DFT results

With HSE06+D3(BJ), we obtain for a nanosheet of monoclinic Hf2TaS4Se2 [C2/m, #12] (2-layer stack) a work function φ of 5.17 eV. Calculations on trigonal GdLa2O3 [P-3m1, #164] with PBEsol yield a mean density of states in a window of roughly ±0.2 eV centred on EF of 0.499 states/eV per atom, a spin polarisation in the vicinity of the Fermi level of -23.23 %, a polycrystalline shear modulus in the Voigt-Reuss-Hill approximation of 77.25 GPa, an E_VRH of 196.2 GPa, a C11 of 239.7 GPa and a C12 of 76.90 GPa. Calculations on a N atom occupying a S lattice site (site 3 of 7) in a sheet of ordered WS1.4Se0.6 (1 out of 14) with PBEsol yield a lattice constant a of 3.179 angstrom, a lattice constant b of 27.42 angstrom, a z_max − z_min of the atomic positions of 3.638 angstrom, an average of the 3 shortest interatomic distances from the doping site of 1.988 angstrom and a change in the in-plane area per atom of -0.515 %. Calculations on a thin film exposing the (100) face of ZrMo4 (~7 Å thick ({210} of the parent cubic lattice), outermost Mo replaced by W) with optPBE-vdW yield a mean density of states in a window of roughly ±0.2 eV centred on EF of 0.900 states/eV per atom. With HSE06+D3(BJ), we obtain for a nanosheet of trigonal HfSTe [P3m1, #156] (3-layer stack) a computed band gap of 0.37 eV. With r²SCAN, we obtain for PtNi4CuAl6 [P4mm] a lattice constant a of 4.116 angstrom and a cell parameter along the c axis of 8.770 angstrom. With HSE06, we obtain for rhombohedral Sr4IrO6 [R-3c, #167] a computed max. energy gap near EF of 2.333 eV, a computed HOMO-LUMO gap of 1.102 eV and a maximum local spin moment of 0.695 μB. With LDA, we obtain for a neutral Ge vacancy (site 8 of 9) in triclinic Sn3Ge9Si2 [P1, #1] (cell size N_atoms = 28) a computed HOMO-LUMO gap of 0.000 eV. Calculations on neutral antisite Zr on the Ti sublattice in a sheet of ordered Zr0.25Ti0.75Te2 (cell size N_atoms = 36) with HSE06 yield a work function φ of 4.83 eV. Calculations on the (100) tetragonal Fe2NiAs surface [I4/mmm, #139] (thickness t = 7.0 Å) with HSE06 (remark: doubtful: the cells may be in different spin or electronic states, so their differences needn't come from the stated change) yield a work function φ of 4.27 eV. Calculations on tetragonal LiInMn4Rh6 [I4/mmm, #139] with PET-OMat-S (machine-learned potential) yield a compression modulus of 146 GPa. With r2SCAN+rVV10, we obtain for TlAsTe2 [R3m] a formation enthalpy of -0.12 eV/atom. Calculations on the (100) orthorhombic In2Ga3As2Sb3 surface [Imm2, #44] (thickness t = 8.6 Å) with r²SCAN yield a specific surface energy of 0.52 J/m^2. With PBEsol+DMFT, we obtain for Fe substituting for V (site 1 of 3) in TaV3Ga2C2 [P3m1] (8.33% Fe) a long-time d-shell moment in the paramagnet (maximum over sites) of 0.846 μB and a max. d-shell μ_inst of 1.974 μB. Calculations on a Cd atom occupying an In lattice site in rhombohedral ordered Ag3In0.5Al0.5 [R-3, #148] (1 out of 4) with r²SCAN yield a mean density of states in a window of roughly ±0.4 eV centred on EF of 0.273 states/eV per atom. Calculations on cubic KAg3ZrS4 [P-43m, #215] with r²SCAN yield a calculated density of 3.929 g/cc, a nearest-neighbor distance averaged over all atoms of 2.551 angstrom, a lattice constant a of 6.266 angstrom and an avg. distance from S to its 5 NNs of 2.662 angstrom.